compound  case  theory  remark  N-C separation at the saddle point for the dissociating bond [Å]  magnitude of the imaginary vibrational wavenumber at the saddle point, slab kept rigid [1/cm]  q_Bader(ads) at the TS [e]  change in forward activation energy on including zero-point energy [eV]
CH3N(C)CHCNC(ads) → CH3N(C)CHC(ads) + CN(ads) on Co(0001)  -  rev-vdW-DF2  -  1.80  369  -1.31  -0.07
reaction CH2C(CH2)NC* → CH2CCH2* + CN* on Ni-terminated δ-Ni2Si(100) (axes b < a < c) precovered with 7.6 Si per nm²  supercell area of 1.05 nm²  rev-vdW-DF2  the barrier may be too high, as the path starts above the reactants' lowest state  1.98  358  -1.90  -0.10